Simulation summary

r2SCAN+rVV10 run on clean wurtzite ZnO(101̄0) surface, ligand transfer O* + PF5 → O-PF4* + F*, which hands F to a top Zn atom (originally bonded to 3 O), 1.34 nm² cell finished: r(F–Zn) for the newly formed bond, product = 2.04 angstrom, r(P–O) for the newly formed bond, product = 1.53 angstrom